Task: estimate the DFT (LDA) result for Mo substituting for Al in A15 AlV3 (with 12.5% molybdenum).
Answer: density of electronic states g(E) within roughly 0.4 eV on either side of the Fermi level 1.353 states/eV per atom, total magnetic moment per cell 0.000 μ_B and largest local magnetic moment (spin contribution) 0.000 μ_B

Task: estimate the DFT-HSE06 result for PdYZn [P31m, no. 157].
Answer: density of electronic states g(E) within roughly 0.4 eV on either side of the Fermi level 0.554 states/eV per atom

Q: What does rev-vdW-DF2 give for As substituting for P (next to 3 Mo and 3 Ta) in TaNbMo4P6 [P-6m2] (1 in 18)?
A: The density of electronic states g(E) within roughly 0.4 eV on either side of the Fermi level is 0.449 states/eV per atom.

Task: estimate the DFT-r2SCAN result for a neutral vanadium-on-Ti antisite defect in Hf3N5TiV [R3m, no. 160] (40-atom supercell) (remark: doubtful: the cells may be in different spin or electronic states, so their differences needn't come from the stated change).
Answer: density of electronic states g(E) within roughly 0.4 eV on either side of the Fermi level 0.342 states/eV per atom, spin polarization P close to the Fermi level 7.10 %, total magnetic moment per cell 6.916 μ_B and largest local magnetic moment (spin contribution) 1.552 μ_B